Compound & Symmetry & Theory & Remark & Alloy formation enthalpy from the P2/m parent compounds Pb8Se3Te5 and Pb8Se3S5 [meV/atom] \\
\hline
Pb8Se3Te2S3 & P2/m & vdW-DF3-opt1 & doubtful: it includes the strain energy of another functional's geometry & 33.53 \\